Calculated properties

compound & space group & theory & remark & result \\
\hline
UP2S7 & Fddd & DFT-HSE06 & - & calculated min. direct gap 2.51 eV \\
magnesium platinum plutonium oxide MgPtPuO₆ & P3̄1c & DFT-HSE06 & - & calculated min. direct gap 2.35 eV \\
sodium terbium selenide NaTbSe₂ & R3̄m & GW (G₀W₀@r2SCAN) & 4f levels left out & calculated min. direct gap 4.31 eV; Z factor at the valence band edge 0.78; QP renormalization factor Z_CBM 0.80 \\
lanthanum yttrium telluride LaYTe₃ & Pnma & DFT-HSE06 & - & calculated min. direct gap 0.69 eV; calculated band gap including spin-orbit coupling 0.40 eV; calculated direct gap Eg,dir with spin-orbit coupling included 0.40 eV \\
Tl3MnIn3I8 & R-3m & r2SCAN+U+rVV10 & - & calculated min. direct gap 1.92 eV; calculated band gap including spin-orbit coupling 1.70 eV \\
Rb2MgH2F2 & I4/mmm & DFT-HSE06 & - & calculated min. direct gap 4.57 eV; calculated band gap including spin-orbit coupling 4.56 eV \\